Simulation summary

Y2Si3N4O3 [P-42_1m], (100) surface, 3.8 Å film by DFT-r2SCAN (remark: doubtful: it includes the strain energy of another functional's geometry) → surface energy 1.97 J/m²
Cd2HgSe3 [P3m1], neutral Cd vacancy (site 2 of 2), 24-atom cell by DFT-PBEsol → average outward movement of the atoms coordinating the defect site -0.194 Å, greatest distance moved by any host atom 0.234 Å
CrTiHfN3 [Imm2], (010) surface, 8.6 Å film by HSE03 (remark: doubtful) → maximum site-projected spin moment 3.509 Bohr magnetons
Al2BAs3 [P3m1] by DFT-PBE → mean atomic volume 20.4 A^3/atom
Si5C3 [P-43m], neutral Si-on-C antisite, 32-atom cell, Si-rich by DFT-PBEsol → E_f 1.04 eV
HfTiN [Pmn21], (010) surface, 10.3 Å film by DFT-PBEsol → avg. NN distance r_NN 2.116 Å, slab thickness d between the centres of the outermost atoms 9.221 Å, min. internuclear distance 2.083 Å
GaBP2 [P3m1], (11-20) surface, 7.1 Å film by PET-MAD-S 1.6 (machine-learned potential) → surface energy 0.69 J/m²
Al3PAs2 [I-4m2] by DFT-r2SCAN (remark: doubtful) → electron band mass 0.32 mₑ
ZrO2 [Ccce], F substituting for O, under +1.5% of biaxial strain in the (110) plane, 6.25% F by DFT-PBE (remark: doubtful: the moment doesn't fit the electron count, so bands are partly filled on this k-mesh) → net spin magnetisation per cell 0.643 Bohr magnetons, maximum site-projected spin moment 0.064 Bohr magnetons
orthorhombic SrRuO3, (001) surface, 11.1 Å film by DFT-PBEsol → E_vac − E_F 4.51 eV [experiment: SrRuO3 (perovskite, Pnma): work function = 5.2 eV]
SiGe [R-3m], neutral Si-on-Ge antisite, 64-atom cell by HSE06@PBE → calculated largest E_g near the Fermi energy 1.047 eV, calculated E_gap (HOMO-LUMO) 1.047 eV [experiment: Si0.5Ge0.5 (alloy, amorphous): optical gap = 1.45 eV (film, hydrogenated a-Si,Ge:H, about 50 at.% Ge, glow discharge, Tauc plot)]
Ga4TeSeS2 [P3m1], neutral native Te interstitial, 32-atom cell, from the pure elements by PET-OMAD-S+D3(BJ) (machine-learned potential) → E_f 2.17 eV
As2SSe2, two-dimensional (2D) nanosheet by DFT-PBEsol (remark: doubtful) → IP 5.19 eV
BiSeI [Pnma], (010) surface, 6.3 Å film by DFT-PBEsol → IP 5.45 eV [experiment: BiSeI (Pnma): ionisation energy = 6.3 eV (approximate, BiOI contamination on sample surface)]
CaInSb [R3m] by DFT-PBE (remark: doubtful) → average DOS within approximately ±0.4 eV of the Fermi level 0.151 states/eV per atom
Cd2SnO4 [Pbam], neutral Sn-on-Cd antisite, 28-atom cell by DFT-PBE → average outward movement of the atoms coordinating the defect site 0.029 Å, greatest distance moved by any host atom 0.060 Å
SiSn [F-43m], (110) surface, 4.3 Å film, hydrogen-capped by HSE06@PBE → IP 5.37 eV
Ti2TaNbCo12 [I4/mmm] by WC → average DOS within approximately ±0.4 eV of the Fermi level 1.168 states/eV per atom
ScGaN2 [P3m1], neutral native N interstitial, 36-atom cell by DFT-r2SCAN → greatest distance moved by any host atom 0.646 Å
InI, (010) film, about 12 Å thick, with Tl for the outermost In by HSE06@PBE → calculated band-gap energy 1.76 eV
InGaTe2 [P6_3mc], two-dimensional (2D) nanosheet, 3 layers by r2SCAN+D3(BJ) (remark: doubtful) → IP 4.87 eV
RuIr2Si6 [P-3m1], neutral Ru-on-Si antisite (next to 4 Ir), 36-atom cell by DFT-r2SCAN → average DOS within approximately ±0.4 eV of the Fermi level 0.402 states/eV per atom
MoP, (10-10)-oriented slab, about 8 Å thick, with As for the outermost P by DFT (LDA) → E_vac − E_F 4.91 eV
BiSbTeSe2 [R3m] by PBE+D3(BJ) → hole effective mass (harmonic mean over directions) 0.173 mₑ, Hill shear modulus 25.13 GPa, Hill-averaged Young's modulus 62.45 GPa, C11 87.40 GPa, C12 22.55 GPa, C13 26.73 GPa
nadorite (PbSbO2Cl), (100) surface, 11.4 Å film by DFT-PBE → surface energy 0.42 J/m²
C1b NiMnSb, (110) surface, 8.2 Å film by PET-OMat-S (machine-learned potential) → surface energy 1.20 J/m²
RuCoAl2 [Fm-3m], Cu incorporated on the Ru sublattice, 1 in 8 by DFT-r2SCAN (remark: doubtful) → energy of substitution 0.68 eV
Zn3SSe2 [P3m1], (11-20) surface, 8.0 Å film by Stillinger-Weber (force field) → surface energy 1.00 J/m²
ZrS3, two-dimensional (2D) nanosheet by r2SCAN+rVV10 → calculated band-gap energy 1.43 eV
Cd5ZnS6 [P3m1], neutral S vacancy (site 3 of 6), 48-atom cell by DFT-r2SCAN → calculated largest E_g near the Fermi energy 1.530 eV, calculated E_gap (HOMO-LUMO) 1.530 eV
Hf3ZrO8 [Pmm2] by DFT-HSE06 → calculated largest E_g near the Fermi energy 6.139 eV, calculated E_gap (HOMO-LUMO) 6.139 eV
Bi3SbTe6 [Cm], two-dimensional (2D) nanosheet, 2 layers by PBE+D3(BJ) (remark: doubtful) → IP 4.90 eV